DFT results

LiCl·6H2O in Fmm2 / r²SCAN+D3, harmonic / lowest optical phonon frequency ω_opt(Γ) in r2SCAN (< 0 if imaginary): 56 cm^-1 / highest zone-centre mode frequency from r²SCAN, neglecting LO–TO splitting: 3581 cm^-1 / lowest cell-doubling phonon frequency (r2SCAN, negative if imaginary): 30 cm^-1 / r²SCAN minimum phonon frequency (negative if imaginary, otherwise set to 0): 0 cm^-1 / highest lattice vibrational frequency from the r2SCAN meta-GGA: 3636 cm^-1 / r²SCAN mean phonon frequency: 1159 cm^-1
LiAc2TaO6 in R-3 / r²SCAN, harmonic / lowest optical phonon frequency ω_opt(Γ) in r2SCAN (< 0 if imaginary): -47 cm^-1 / highest zone-centre mode frequency from r²SCAN, neglecting LO–TO splitting: 754 cm^-1 / lowest cell-doubling phonon frequency (r2SCAN, negative if imaginary): 18 cm^-1 / r²SCAN minimum phonon frequency (negative if imaginary, otherwise set to 0): -47 cm^-1 / highest lattice vibrational frequency from the r2SCAN meta-GGA: 754 cm^-1
RbOH·2H2O in I4mm / r²SCAN+rVV10, harmonic / lowest optical phonon frequency ω_opt(Γ) in r2SCAN (< 0 if imaginary): 100 cm^-1 / highest zone-centre mode frequency from r²SCAN, neglecting LO–TO splitting: 3776 cm^-1 / lowest cell-doubling phonon frequency (r2SCAN, negative if imaginary): 43 cm^-1 / r²SCAN minimum phonon frequency (negative if imaginary, otherwise set to 0): 0 cm^-1 / highest lattice vibrational frequency from the r2SCAN meta-GGA: 3779 cm^-1 / r²SCAN mean phonon frequency: 1051 cm^-1
LiHoF4 in P4/nbm / r²SCAN+rVV10, harmonic / lowest optical phonon frequency ω_opt(Γ) in r2SCAN (< 0 if imaginary): 100 cm^-1 / highest zone-centre mode frequency from r²SCAN, neglecting LO–TO splitting: 494 cm^-1 / lowest cell-doubling phonon frequency (r2SCAN, negative if imaginary): 23 cm^-1 / r²SCAN minimum phonon frequency (negative if imaginary, otherwise set to 0): 0 cm^-1 / highest lattice vibrational frequency from the r2SCAN meta-GGA: 615 cm^-1 / r²SCAN mean phonon frequency: 294 cm^-1
SrLa2Ga2O7 in I4/mmm / r²SCAN, harmonic / lowest optical phonon frequency ω_opt(Γ) in r2SCAN (< 0 if imaginary): 79 cm^-1 / highest zone-centre mode frequency from r²SCAN, neglecting LO–TO splitting: 714 cm^-1 / lowest cell-doubling phonon frequency (r2SCAN, negative if imaginary): -49 cm^-1 / r²SCAN minimum phonon frequency (negative if imaginary, otherwise set to 0): -49 cm^-1 / highest lattice vibrational frequency from the r2SCAN meta-GGA: 769 cm^-1
K2NaSb in P4_2/mmc / r²SCAN+rVV10, harmonic / lowest optical phonon frequency ω_opt(Γ) in r2SCAN (< 0 if imaginary): 36 cm^-1 / highest zone-centre mode frequency from r²SCAN, neglecting LO–TO splitting: 159 cm^-1 / lowest cell-doubling phonon frequency (r2SCAN, negative if imaginary): 11 cm^-1 / r²SCAN minimum phonon frequency (negative if imaginary, otherwise set to 0): 0 cm^-1 / highest lattice vibrational frequency from the r2SCAN meta-GGA: 167 cm^-1 / r²SCAN mean phonon frequency: 97 cm^-1
LuCuSi in P-6m2, at: A / r²SCAN, harmonic / lowest optical phonon frequency ω_opt(Γ) in r2SCAN (< 0 if imaginary): 127 cm^-1 / highest zone-centre mode frequency from r²SCAN, neglecting LO–TO splitting: 354 cm^-1 / lowest cell-doubling phonon frequency (r2SCAN, negative if imaginary): 50 cm^-1 / r²SCAN minimum phonon frequency (negative if imaginary, otherwise set to 0): 0 cm^-1 / highest lattice vibrational frequency from the r2SCAN meta-GGA: 371 cm^-1 / r²SCAN mean phonon frequency: 178 cm^-1